Calculated properties

DFT (r2SCAN) run on LaNiAgGe₂ (lanthanum nickel silver germanide) in I-4m2 finished: magnitude of the Ni quadrupole coupling constant = 2.04 MHz, maximum nickel nuclear quadrupole resonance (NQR) frequency = 1.02 MHz, principal EFG component Vzz at the Ag site = 0.15 ×10²¹ V/m², asymmetry parameter of the electric field gradient at Ag = 0.00, principal EFG component Vzz at the Ge site = 7.10 ×10²¹ V/m², asymmetry parameter of the electric field gradient at Ge = 0.30
hybrid DFT (HSE06) run on BaPuF₆ (barium plutonium fluoride) in Fm-3m finished: calculated E_gap = 4.10 eV
r2SCAN+rVV10 run on TlSe₂Cl₆ in C2/c finished: average volume per atom = 29.8 A^3/atom
r2SCAN+rVV10 run on BaZnAs₂ (barium zinc arsenide) in I4/mmm finished: wavelength of the dip in R(λ) = 630 nm, reflectance at the dip minimum = 20 %